Compound, Symmetry, Case, Theory, Remark, Result
InAlBi2, P-4m2, "+2.4% biaxial strain in the (001) plane, other dimensions held", PBE, -, "energy relative to the unstrained cell 9.582 meV/atom; mean in-plane stress, positive in tension 1.661 GPa"
V5B2Si, "I4/mcm, tetragonal", -1.6% biaxial strain in the (100) plane, PET-OMat-S (machine-learned potential), -, "energy relative to the unstrained cell 9.166 meV/atom; mean in-plane stress, positive in tension -8.359 GPa"
NbP, "I41md, tetragonal", +1.6% biaxial strain in the (001) plane, PET-OMAD-S (machine-learned potential), -, "energy relative to the unstrained cell 7.960 meV/atom; mean in-plane stress, positive in tension 5.118 GPa"
ordered InP0.4As0.6, "Imm2, orthorhombic", -1% biaxial strain in the (010) plane, r2SCAN, -, "energy relative to the unstrained cell 2.056 meV/atom; mean in-plane stress, positive in tension -1.220 GPa"
MoTiS4, "P-6m2, hexagonal", +1.5% biaxial strain in the (0001) plane, GFN1-xTB (tight binding), doubtful: it relaxed to a cell whose proportions differ from the given one's by over 8%, "energy relative to the unstrained cell 4.747 meV/atom; mean in-plane stress, positive in tension 2.556 GPa"
zinc-blende GeC, F-43m, +3.6% uniaxial strain along [111], GFN1-xTB (tight binding), -, "energy relative to the unstrained cell 14.84 meV/atom; uniaxial stress, positive in tension 10.42 GPa"
Pb2Sn4SSe5, Cm, -1.5% uniaxial strain along [001], SCAN, -, "energy relative to the unstrained cell 0.633 meV/atom; uniaxial stress, positive in tension -0.443 GPa"
Sn2CuAu, "P3m1, trigonal", -2% uniaxial strain along [0001], PET-OMat-S (machine-learned potential), -, "energy relative to the unstrained cell 2.812 meV/atom; uniaxial stress, positive in tension -2.150 GPa"